Simulation summary

We ran HSE on trigonal Zr₂Ni₄GaSb (zirconium nickel gallium antimonide) (P-3m1) (uniaxially strained by -2% along [1-100]) and found that its calculated bandgap energy is 0.00 eV.
When orthorhombic intermetallic Ti₃Mo (Immm) is calculated with rVV10, the calculated bandgap energy is 0.00 eV.
We ran HSE on rhombohedral Ge₃Ga₂Te₆ (R-3m) and found that its calculated bandgap energy is 0.00 eV.
When tetragonal Cs₂Sr₂PAs (P4mm) (under biaxial strain of -1.5% in the (001) plane) is calculated with HSE, the calculated bandgap energy is 1.85 eV.
When hexagonal Ti₂TaC (titanium tantalum carbide) (P6₃/mmc) (at a pressure of 15 GPa) is calculated with HSE03, the calculated bandgap energy is 0.00 eV.
When trigonal Li₂NiO₂ (lithium nickel oxide) (P-3m1) (spiral order, spins rotating in 120° steps) is calculated with HSE, the calculated bandgap energy is 4.94 eV.
We ran GGA-PBEsol on RhPdNi2Ge2 (P4mm) (+0.75% uniaxial strain along [100]) and found that its calculated bandgap energy is 0.00 eV.
When monoclinic In₂AlGaS₄ (indium aluminum gallium sulfide) (C2) (at a pressure of 2 GPa) is calculated with TASK, the calculated bandgap energy is 0.56 eV.
When trigonal Zr₃NbMg₂C₂ (zirconium niobium magnesium carbide) (P3m1) is calculated with HSE12, the calculated bandgap energy is 0.00 eV.
When Ga5AlP4Sb2 (P3m1) is calculated with MS1, the calculated bandgap energy is 0.00 eV.
When AgCuCl6 (R-3) (at 3 GPa) is calculated with HSE (remark: doubtful), the calculated bandgap energy is 0.35 eV.
When AgHgSI (Pmma) (+2.4% biaxial strain in the (001) plane) is calculated with GW (G0W0@r2SCAN), the calculated bandgap energy is 2.42 eV.
When triclinic C₇H₃ClN₂O₂ (P-1) (at a pressure of 3 GPa) is calculated with r2SCAN+D3(BJ)-ATM, the calculated bandgap energy is 2.70 eV.
We ran GGA-PBEsol on rhombohedral intermetallic Sc₄PdNi₃ (R-3m) (under biaxial strain of -2% in the (0001) plane) and found that its calculated bandgap energy is 0.00 eV.
We ran HSE06+D3 on CSe2 (P42/mnm) and found that its calculated bandgap energy is 3.23 eV.
When monoclinic C₁₂H₈AuN₅O₃ (C2) (under biaxial strain of +0.75% in the (001) plane) is calculated with HSE06+D3(BJ), the calculated bandgap energy is 2.40 eV.
We ran TASK on tetragonal intermetallic Sc₃CoIn₂ (P4/mmm) (at a pressure of 15 GPa) and found that its calculated bandgap energy is 0.00 eV.
When PbSnO2Br2 (P4mm) is calculated with HSE, the calculated bandgap energy is 0.00 eV.
When tetragonal Sn₃Pb₅O₈ (tin lead oxide) (I4mm) is calculated with TASK, the calculated bandgap energy is 1.94 eV.
When monoclinic intermetallic BaMgAg₂Al (C2) is calculated with GGA-PBEsol, the calculated bandgap energy is 0.00 eV.
When orthorhombic Cu₂HgSiS₂Te₂ (Fmm2) is calculated with optB88-vdW, the calculated bandgap energy is 0.00 eV.
We ran SCAN on cubic intermetallic HfCu₄Zn (F-43m) and found that its calculated bandgap energy is 0.00 eV.
When rhombohedral PtHgF₆ (platinum mercury fluoride) (R-3) (using the NiHgF₆ cell parameters) is calculated with GGA-PBEsol, the calculated bandgap energy is 1.83 eV.
When Ag3VS3Te (R3m) is calculated with HSE, the calculated bandgap energy is 1.59 eV.